At the r2SCAN meta-GGA level, BaMgCo2O6 in P-1 shows a magnetic moment of 0.0 Bohr magnetons per atom.
According to r²SCAN+rVV10, Hg3Au2S4 in I222 (spin polarisation off) has a formation energy from the elements of -0.2 eV/atom.
At the r2SCAN meta-GGA level, PdMoO4 in C2/c shows a volume per atom of 13 Å^3/atom.
At the r²SCAN+D4 level, trigonal GST-225 shows a ρ of 6.31 g/cc. In experiments on it, the density is 6.441 g/cm³ (trigonal, X-ray density).
At the r2SCAN meta-GGA level, SrCa2TeO6 in P21 shows a ρ of 4.82 g/cc, an energy above the convex hull of competing phases of 11 meV per atom and a cohesive energy Ec of 5.14 eV/atom.
At the HSE06 hybrid DFT level, Li5ON in R3m shows a calculated electronic band gap of 3.8 eV.
At the HSE06 hybrid DFT level, CsH (cesium hydride) in Pm-3m shows a calculated electronic band gap of 0.7 eV. When CsH (Fm-3m) is measured, the band gap is 4.4 eV (at zero pressure).
According to r2SCAN meta-GGA, MoFeSi in Pnma has a formation energy from the elements of -0.3 eV/atom.